{"formula": "NbBaTl2Br8", "sg": "#10", "xc": "r2SCAN+rVV10 shifted to the HSE06 gap", "refractive index at 589 nm in a direction 28° from the a axis": 2.07, "index of refraction along b at a wavelength of 589 nm": 2.19, "refractive index (589 nm, 50° from c)": 2.51}
{"formula": "CuK5PoO2", "sg": "#123", "xc": "r2SCAN shifted to the HSE06 gap + SOC", "ordinary refractive index at 589 nm": 1.93, "refractive index along the c axis at 589 nm": 2.02}
{"formula": "LiSH", "sg": "Pmc21", "xc": "r2SCAN shifted to the HSE06 gap", "refractive index n_a at 589 nm": 1.77, "index of refraction along b at a wavelength of 589 nm": 1.80, "refractive index along the c axis at 589 nm": 1.80}
{"formula": "Nb2CeCsO7", "sg": "#123", "xc": "r2SCAN+U shifted to the HSE06 gap", "ordinary refractive index at 589 nm": 2.08, "refractive index along the c axis at 589 nm": 2.20}
{"formula": "YPbTlCl6", "sg": "#163", "xc": "r2SCAN+rVV10 shifted to the HSE06 gap", "ordinary refractive index at 589 nm": 1.93, "refractive index along the c axis at 589 nm": 1.88}
{"formula": "AlNaCs2H6", "sg": "#166", "xc": "r2SCAN shifted to the HSE06 gap", "ordinary refractive index at 589 nm": 1.86, "refractive index along the c axis at 589 nm": 1.85}
{"formula": "TaTiBiO6", "sg": "#163", "xc": "r2SCAN shifted to the HSE06 gap", "ordinary refractive index at 589 nm": 2.42, "refractive index along the c axis at 589 nm": 2.38}
{"formula": "ordered In0.25Ga0.75N", "sg": "#156", "xc": "r2SCAN shifted to the HSE06 gap", "ordinary refractive index at 589 nm": 2.49, "refractive index along the c axis at 589 nm": 2.59}